Computed values

crystal  space group  system  functional  result
W5Ge3  I-4m2  -  DFT (r2SCAN)  density 13.92 g/cm³; energy above competing phases 277 meV/atom; cohesive energy 6.16 eV/atom; states at Fermi level 0.67 per eV per atom
Pt2GaO6  P42/mnm  -  DFT (r2SCAN)  largest atomic moment 0.13 μB; magnetisation 0.10 T; size of the spin polarisation at Fermi level 13 %; lead of parallel spins over the best other order 5 meV per magnetic atom
Ta41Sb8Se8  P4/mmm  -  DFT (r2SCAN)  volume 21 Å³/atom
YSc3Rh4Te4  P-43m  -  r2SCAN+rVV10  bulk modulus 120 GPa
LiMgGa3SiTe2Se6  P1  -  the study of doping limits (r2SCAN+rVV10, against HSE06's band edges)  p-type doping limit above the valence-band top 1.01 eV; n-type doping limit below the conduction-band bottom 1.41 eV; lower doping limit 1.01 eV
Ga2Al5IrO12  P-1  carriers: electrons  hybrid DFT (HSE06)  least vertical distance from the electrons' band to the next, near its edge, in HSE06, up to 5 eV 0.83 eV
NbMoO4  P21  -  hybrid DFT (HSE06)  calculated least direct gap 1.30 eV
BaSc3InN2  P4/nmm  -  DFT (r2SCAN)  net magnetic moment 0.0 μB/atom